| Compound | Case | Theory | Remark | net areal density of Sc atoms added per cycle at 100 °C [atoms/nm²] | net areal density of Sc atoms added per cycle at 400 °C [atoms/nm²] |
|---|---|---|---|---|---|
| thermal ALD of ScSi on Sc/Si-terminated ScSi(010) (axes c < a < b) from Sc(acac)3, then SiH3N(CH3)2 | doses: 10 Pa for 2 s then 100 Pa for 10 s, with 5 s purges, acac: acetylacetonate | a mean-field microkinetic model on RPBE//rev-vdW-DF2 (worse than guessing on published processes) | this model missed its lab check; the model has no silicide that is richer in Si; the precursor already loosens a ligand as it lands; the model has no sink for the precursor's carbon, so any that stays limits growth; no growth of ScSi, with solid SiC favoured; that may be false, as this functional puts deposition too far uphill | 0.00 | 0.00 |